crystal & symmetry & case & functional & remark & result \\
\hline
ThPbTe$_3$ & Fddd & - & DFT (r2SCAN) & - & ΔH$_f$ -1.0 eV atom⁻¹ \\
GaSiCN & I2$_1$2$_1$2$_1$ & - & DFT (r2SCAN) & - & ρ 4.79 g/cm^3; cohesive energy per atom 5.47 eV atom⁻¹ \\
Au$_5$Ac & P6/mmm & - & r2SCAN, intrinsic part, bands filled at 300 K & - & spin Hall conductivity σ$_{SH}$ from the r2SCAN meta-GGA 808 ħ/e S/cm; unconventional spin Hall conductivity (r²SCAN, spin polarisation along the spin flow) 470 ħ/e S/cm \\
Ag$_4$Ca$_3$I$_{10}$ & P$\bar{1}$ & - & DFT (r2SCAN) & - & G-modulus 4 GPa; Young's modulus 10 GPa \\
MoCrNi$_2$O$_8$ & Amm2 & - & DFT (r2SCAN) & - & bulk elastic modulus 81 GPa \\
barium zirconium sulfide (BaZrS$_3$) & P6$_3$/mmc & (10$\bar{1}$1)-oriented surface & r2SCAN+U & perhaps lowered by a distortion & γ$_{surf}$ 0.6 J m-2 \\
CoNiSi4 & R-3m & - & DFT (r2SCAN) & - & bulk elastic modulus 188 GPa \\
AlGeSi2Te & R-3m & - & r2SCAN+rVV10 & - & ρ 3.83 g/cm^3; E$_{compound}$ − E$_{competing}$ phases 14 meV atom⁻¹; cohesive energy per atom 4.17 eV atom⁻¹ \\
TiBi4 & P4/mcc & - & the bands' velocities (r2SCAN, with PBEsol's spin-orbit correction) & - & Drude plasma frequency from r2SCAN, SOC-corrected where applicable 2.92 eV \\
Ca2Mg2(CN2)N2 & R-3m & - & an optimally tuned hybrid & - & calculated energy gap 4.6 eV \\
PbSr$_4$Te$_5$ & R$\bar{3}$m & - & r2SCAN+rVV10 & - & G-modulus 23 GPa; Young's modulus 58 GPa \\
scandium aluminate (ScAlO$_3$) & Pna2$_1$ & - & DFT (r2SCAN) & - & ΔH$_f$ -3.5 eV atom⁻¹ \\